DFT results

- In3ClBr2 in P-6m2, #187: GGA-PBE energy of formation -0.76 eV per atom
- SnInO3Br in Pmmm, #47: GGA-PBEsol energy of formation -1.10 eV per atom
- lanthanum ruthenium aluminum oxide La2RuAlO6 in Fm-3m, #225: WC (remark: doubtful: it includes the strain energy of another functional's geometry) energy of formation -2.80 eV per atom
- SbVBi2I2 in P-6m2: DFT-LDA (remark: doubtful: it includes the strain energy of another functional's geometry) energy of formation 0.09 eV per atom
- BiGa2Sb3Te9, sheet: revTPSS (remark: doubtful: it includes the strain energy of another functional's geometry) energy of formation -0.14 eV per atom
- zirconium titanium nitride Zr2TiN3 in P21/m, #11: r2SCAN meta-GGA (remark: doubtful: it includes the strain energy of another functional's geometry) energy of formation -1.93 eV per atom
- GaBP2 in P-3m1: PET-OMat-S (machine-learned potential) (remark: doubtful: it includes the strain energy of another functional's geometry) energy of formation 0.27 eV per atom
- Nb3ReS8 in R3m: DFT-LDA (remark: doubtful: it includes the strain energy of another functional's geometry) energy of formation -1.18 eV per atom
- Cd5Zn3Te8 in Cm: PET-MAD-S 1.6 (machine-learned potential) energy of formation -0.58 eV per atom
- TiZr2O6 in Immm: r2SCAN meta-GGA (remark: doubtful: it includes the strain energy of another functional's geometry) energy of formation -3.44 eV per atom
- WReSnNbS8 in Pmm2, #25: r2SCAN+D3(BJ) energy of formation -0.63 eV per atom
- Mg10GeBi in C2, #5: PBE+D3(BJ) energy of formation -0.04 eV per atom